First-principles data

formula & system & theory & remark & transition-state energy relative to that on the clean surface, both referenced to the gas phase [eV] \\
\hline
Cl elimination from adsorbed SiCl$_4$ to adsorbed SiCl$_3$ on Si-terminated RhSi(011) (MnP-type, lattice axes b < a < c) carrying 20.2 Rh/nm² & in-plane cell area 1.58 nm² & r²SCAN+rVV10//rev-vdW-DF2 & the same calculation in rev-vdW-DF2 missed its lab check on clean surfaces' barriers; the saddle is mainly another motion than the bond's breaking; it binds differently on the clean surface & -1.43 \\
the reaction CH3OH* → CH2OH* + H* on Mo(110) precovered with 1.1 PhMe per nm² & 1.75 nm² cell & rev-vdW-DF2 & this method missed its lab check on clean surfaces' barriers; the clean surface's cell may differ in width & 0.08 \\
reaction Rh(Me-amd)(CO)2* → Rh(CO)2* + Me-amd* on Rh(111) precovered with 5.7 NH per nm² & 1.57 nm² cell, Me-amd: N,N'-dimethylacetamidinate & r²SCAN+rVV10//rev-vdW-DF2 & the same calculation in rev-vdW-DF2 missed its lab check on clean surfaces' barriers; the barrier may be too high, as the path starts above the reactants' lowest state; the slab's lower magnetic state isn't used; it binds differently on the clean surface & 1.45 \\
the reaction RuOF4* → RuF4* + O* on Ru(0001) precovered with 11.8 F per nm² & 1.02 nm² cell & RPBE//rev-vdW-DF2 & it binds differently on the clean surface & 6.55 \\
reaction Ir(C2H4)2(acac)* → Ir(C2H4)(acac)* + C2H4* on Ir(211) precovered with 7.7 NH per nm² & 1.82 nm² cell, acac: acetylacetonate & optB88-vdW//rev-vdW-DF2 & the same calculation in rev-vdW-DF2 missed its lab check on clean surfaces' barriers; the barrier may be far too high, as the path may not begin at the reactant's lowest pose; it binds differently on the clean surface; the clean surface's value is doubtful & 1.93 \\
Cl loss from Si$_2$Cl$_6$* to give SiCl$_2$SiCl$_3$* and Cl* on the Si-terminated (112) facet of tetragonal-phase MoSi$_2$ already carrying 4.8 Br adatoms per nm² & in-plane cell area 1.24 nm² & r²SCAN+rVV10//rev-vdW-DF2 & the same calculation in rev-vdW-DF2 missed its lab check on clean surfaces' barriers; the surface itself rearranges; the layer rearranges into a higher form than its reference, and a lower one may exist; the saddle is mainly another motion than the bond's breaking; the clean surface's value is doubtful & 1.50 \\
reaction SiCl* + H* → HCl* + Si* on Ni-terminated δ-Ni2Si(100) (axes b < a < c) precovered with 15.3 Si per nm² & in-plane cell area 1.05 nm² & rev-vdW-DF2 & this method missed its lab check on clean surfaces' barriers; the barrier may be too high, as the path starts above the reactants' lowest state; it binds differently on the clean surface & 1.02 \\
reaction HN(CH3)2* → N(CH3)2* + H* on Al-terminated γ-TiAl(110) precovered with 8.8 C per nm² & in-plane cell area 1.37 nm² & optB88-vdW//rev-vdW-DF2 & the same calculation in rev-vdW-DF2 missed its lab check on clean surfaces' barriers; the layer has a lower arrangement that the search missed; the surface itself rearranges; counts from the reactant's rearranged layer; may include a further rebuilding of the surface; the layer is metastable & -1.20 \\
dissociation of adsorbed Ti(C$_6$H$_6$)$_2$ into adsorbed Ti(C$_6$H$_6$) and C$_6$H$_6$ on the Si-terminated (111) surface of C54 TiSi$_2$ carrying 7.7 CH$_3$ per nm² & in-plane cell area 1.82 nm² & r²SCAN+rVV10//rev-vdW-DF2 & the same calculation in rev-vdW-DF2 missed its lab check on clean surfaces' barriers; the surface itself rearranges; it binds differently on the clean surface; the clean surface's value is doubtful & 1.57 \\
H$_2$* → 2 H* on Si-terminated WSi$_2$(112) (tetragonal phase) at 8.0 Cl nm⁻² precoverage & in-plane cell area 1.24 nm² & r²SCAN+rVV10//rev-vdW-DF2 & the same calculation in rev-vdW-DF2 missed its lab check on clean surfaces' barriers; the layer has a lower arrangement that the search missed; the surface itself rearranges; may include a further rebuilding of the surface; the saddle is mainly another motion than the bond's breaking; it binds differently on the clean surface & -0.02 \\
reaction Ni(Me-amd)2* → Ni(CH3NC(CH3)NCH2)(Me-amd)* + H* on Al/Ni-terminated NiAl(110) precovered with 21.9 Ni per nm² & 1.64 nm² cell, Me-amd: N,N'-dimethylacetamidinate & RPBE//rev-vdW-DF2 & the program warned about an electronic state; the clean surface was searched harder than the layer; it binds differently on the clean surface & -1.04 \\
step HCl* → Cl* + H* on the Si-terminated Mo$_3$Si(110) surface with a Cl precoverage of 8.9 nm⁻² & in-plane cell area 1.35 nm² & optB88-vdW//rev-vdW-DF2 & the same calculation in rev-vdW-DF2 missed its lab check on clean surfaces' barriers; the layer rearranges into a higher form than its reference, and a lower one may exist; the clean surface's value is doubtful & 1.40 \\
the reaction CHC* → C2* + H* on Si-terminated NbSi2(10-12) precovered with 11.7 Si per nm² & 1.53 nm² cell & RPBE//rev-vdW-DF2 & the layer has a lower arrangement that the search missed; the barrier may be too high, as the path starts above the reactants' lowest state; the surface itself rearranges; a lower path, on which other bonds change too, may exist & 1.16 \\
reaction C2H5* → C2H4* + H* on Al-terminated Al3Ta(110) precovered with 4.3 C2H5 per nm² & in-plane cell area 1.4 nm² & RPBE//rev-vdW-DF2 & it binds differently on the clean surface & 0.96 \\
Ti(CH$_3$)Cl$_3$* dissociation to TiCl$_3$* and CH$_3$* on the Al-terminated Al$_3$Ti(110) surface at a precoverage of 17.1 H nm⁻² & in-plane cell area 1.4 nm² & rev-vdW-DF2 & this method missed its lab check on clean surfaces' barriers; the saddle has no imaginary mode on a rigid slab; the layer rearranges into a higher form than its reference, and a lower one may exist; the search may have missed a lower arrangement of the layer; it binds differently on the clean surface & 0.81 \\
the reaction NiCp(NO)* → Ni(cyclo[CCHCHCHCH])(NO)* + H* on Si-terminated NiSi2(111) precovered with 7.8 Cl per nm² & 1.15 nm² cell & r²SCAN+rVV10//rev-vdW-DF2 & the same calculation in rev-vdW-DF2 missed its lab check on clean surfaces' barriers; the surface itself rearranges; the layer rearranges into a higher form than its reference, and a lower one may exist; it binds differently on the clean surface & 2.42 \\
SiH$_3$Cl* dissociation to SiH$_3$* + Cl* on the (111) face of Si-terminated CoSi$_2$ carrying 0.7 diisopropyl-diazabutadiene per nm² & 1.49 nm² cell, iPr-dad: 1,4-diisopropyl-1,4-diazabutadiene & optB88-vdW//rev-vdW-DF2 & the same calculation in rev-vdW-DF2 missed its lab check on clean surfaces' barriers; the clean surface's cell may differ in width; it binds differently on the clean surface & -0.06 \\
reaction Sc(MeCp)3* → Sc(MeCp)2* + (MeCp)* on Al/Sc-terminated Al3Sc(111) precovered with 15.3 Al per nm² & in-plane cell area 2.03 nm² & RPBE//rev-vdW-DF2 & the barrier may be too high, as the path starts above the reactants' lowest state; only an estimate, as no saddle converged; the clean surface's value is doubtful & 0.33 \\
breakdown of surface-bound AlH(CH$_3$)$_2$ to adsorbed AlH(CH$_3$) and CH$_3$ fragments on Al-terminated θ-CuAl$_2$(001) precovered with 9.6 × 10¹⁴ Cl atoms/cm² & in-plane cell area 1.46 nm² & optB88-vdW//rev-vdW-DF2 & the same calculation in rev-vdW-DF2 missed its lab check on clean surfaces' barriers; the layer has a lower arrangement that the search missed; the barrier may be too high, as the path starts above the reactants' lowest state; the surface itself rearranges; the layer rearranges into a higher form than its reference, and a lower one may exist; may include a further rebuilding of the surface; it binds differently on the clean surface & 1.20 \\
reaction Ni(dmap)2* → Ni(dmap)* + dmap* on Ni/Si-terminated NiSi(111) precovered with 13.0 Si per nm² & 1.54 nm² cell, dmap: 1-dimethylamino-2-propoxide & rev-vdW-DF2 & this method missed its lab check on clean surfaces' barriers; the search may have missed a lower arrangement of the layer; the clean surface was searched harder than the layer; it binds differently on the clean surface; the clean surface's cell may differ in width & 2.80 \\
SiHCl$_3$* ⟶ SiCl$_3$* + H* on a 19.1 nm⁻² Ir-precovered, Si-terminated IrSi(011) surface (b < a < c) & in-plane cell area 1.57 nm² & rev-vdW-DF2 & this method missed its lab check on clean surfaces' barriers; it binds differently on the clean surface; further bonds break past the saddle & 0.03 \\